Computed values

According to rMGGAC, KPbIrH6 (P3m1, No. 156) has an effective mass of electrons of 0.74 m0. According to r2SCAN+D3(BJ)-ATM, Ba2SnF8 (C2/m, No. 12) has an effective mass of electrons of 0.75 m0. According to rev-vdW-DF2, PtTeCl2 (P21/m, No. 11) (remark: doubtful: it relaxed to a cell whose proportions differ from the given one's by over 8%) has an effective mass of electrons of 0.45 m0. At the HLE16 level, CuHg2BS4 (I-4, No. 82) shows an effective mass of electrons of 0.21 m0. At the AM05 level, PbZn2SeTe2 (Cm) shows an effective mass of electrons of 0.52 m0. According to r2SCAN meta-GGA, RbAgH2I4 (I222, No. 23) has an effective mass of electrons of 0.34 m0. At the r2SCAN meta-GGA level, CaAuO2 (C2/m) shows an effective mass of electrons of 0.39 m0. At the TPSS level, ordered Hf0.5Zr0.5Ta0.5Nb2.5S6 (P1, No. 1) shows an effective mass of electrons of 0.52 m0. At the GGA-PBEsol level, BaSrTe2 (R3m) shows an effective mass of electrons of 0.47 m0. At the r2SCAN meta-GGA level, Ba3NiO4 (I4/mmm, No. 139) (remark: doubtful) shows an effective mass of electrons of 0.77 m0. According to GGA-PBEsol, Na2LaBiTe4 (P2/m, No. 10) has an effective mass of electrons of 0.23 m0. At the SCAN+rVV10 level, Ba4H4AtCl3 (I4mm, No. 107) shows an effective mass of electrons of 0.54 m0. At the HSEsol level, Rb2SnCd2Te4 (C2/m) shows an effective mass of electrons of 0.33 m0. According to r2SCAN meta-GGA, CdSnO3 (R3c) has an effective mass of electrons of 0.19 m0. At the PBEsol+SOC level, KLaPo2 (P63/mmc) shows an effective mass of electrons of 0.50 m0. According to rVV10, Zr3S5Te (P31m, No. 157) has an effective mass of electrons of 0.64 m0. At the TASK level, La2PdZnO6 (R-3, No. 148) shows an effective mass of electrons of 1.56 m0. At the r2SCAN meta-GGA level, AgZn2AlSe4 (I-42m, No. 121) shows an effective mass of electrons of 0.14 m0. According to OFR2, Al6PAs5 (C222, No. 21) has an effective mass of electrons of 0.32 m0. According to r2SCAN meta-GGA, CdBeZn2S4 (R3m, No. 160) has an effective mass of electrons of 0.22 m0. At the r2SCAN meta-GGA level, CaAlGa3O7 (P1, No. 1) shows an effective mass of electrons of 0.39 m0. According to DFT-LDA, ordered Sn0.5Ge0.5S0.75Te0.25 (Pm, No. 6) has an effective mass of electrons of 0.39 m0. At the r2SCAN meta-GGA level, NaScAg2Cl6 (R3, No. 146) (remark: doubtful) shows an effective mass of electrons of 3.00 m0. According to DFT-LDA, CsLiGeF6 (P312, No. 149) has an effective mass of electrons of 0.61 m0.